Calculated properties

With r2SCAN, of the electrons alone, at long wavelengths, we obtain for Cd2Ti3O8 in No. 12 an optical refractive index of 2.250 and a Δn of 0.246.
Calculations on La3AlO6 in No. 36 with r2SCAN, of the electrons alone, at long wavelengths yield an optical refractive index of 1.974 and a Δn of 0.018.